DFT results

- Ti3Nb2Ru5 in P4/mmm: GGA-PBEsol bulk modulus K 244 GPa